| crystal | space group | functional | result |
|---|---|---|---|
| AuSH | Aem2 | r²SCAN+rVV10 shifted to the HSE06 gap | calculated onset above band gap 0.17 eV; onset of direct absorption at 10 per μm 3.21 eV; direct absorption at 589 nm 0.00 per μm; efficiency of an ideal solar cell 0.5 μm thick by direct absorption 9.6 % |
| BaSrMgAsP | Cmc2₁ | r²SCAN+rVV10 | field gradient Vzz (As) -5.22 ×10²¹ V/m²; field gradient's asymmetry (As) 0.20; quadrupole coupling size (As) 39.2 MHz; highest NQR line (As) 19.7 MHz; field gradient Vzz (P) 2.79 ×10²¹ V/m²; field gradient's asymmetry (P) 0.66 |
| BaAl(BO₃)F₂ | P6₃/m | r²SCAN shifted to the HSE06 gap | refractive index at long wavelengths 1.62; electronic permittivity 2.61; refractive index at 589 nm 1.63; birefringence at long wavelengths 0.032; birefringence at 589 nm 0.033; Abbe number 83 |
| TiCuAgZn | F4̄3m | r2SCAN meta-GGA | plasma frequency 4.08 eV; rms Fermi velocity 4.63 ×10⁵ m/s; resistivity times mean free path 14.1 ×10⁻¹⁶ Ω m² |
| LaRhCu | P6̄m2 | r2SCAN meta-GGA | resistivity times mean free path along worst axis 26.7 ×10⁻¹⁶ Ω m² |
| BaNiSn | C2/m | HSE06 hybrid DFT | calculated band gap 0.00 eV |
| Hf₂Pd₃Au₄ | C2/m | r2SCAN meta-GGA | resistivity times mean free path along worst axis 28.7 ×10⁻¹⁶ Ω m² |
| NaHgGaF₆ | P3̄1c | r2SCAN meta-GGA | nearest neighbours (Ga–F) 1.90 Å; nearest neighbours (Hg–F) 2.31 Å; nearest neighbours (Na–F) 2.34 Å |